CsK2Na in P4/mmm
functional: SCAN
remark: doubtful: it includes the strain energy of another functional's geometry
energy of mixing from CsK3 and CsNa3 in the P4/mmm structure: 6.269 meV/atom